First-principles data

At the r2SCAN+rVV10 level, the reaction O-GaEt2* → O-GaHEt* + CH2=CH2 (β-hydride elimination; following O-H* + GaEt3 → O-GaEt2* + C2H6; the grafted Ga is bonded to one O and one OH of the surface) on α-cristobalite SiO<sub>2</sub>(101) surface with a single-silanol density of 4.9 nm⁻² (1.63 nm² cell) shows a zero-point correction to the activation barrier of -0.15 eV and a zero-point correction to the reaction energy (to the separated products) of -0.23 eV.
At the r²SCAN level, a Ga atom (with a share of the trapped electrons; neighbours O at 1.89, 1.90 and 1.95 Å; nearest metal Zn at 2.42 Å; 1.75 Å from the defect) at an O vacancy (charge 0; the missing O was bonded to 1 In, 1 Ga and 1 Zn; nearest metals Zn at 1.7 Å, Ga at 1.7 Å, In at 2.5 Å, Ga at 2.6 Å and In at 2.9 Å) in InGaZnO<sub>4</sub> with an amorphous structure (remark: not checked against measurements; a learned potential made the glass; includes a lasting rearrangement of the glass; with the core hole its sign may differ) shows an initial-state Ga 1s binding-energy shift (relative to its element's mean in the defect-free film) of -0.26 eV and an initial-state Ga 1s binding-energy shift (relative to the same atom without the defect) of -0.09 eV.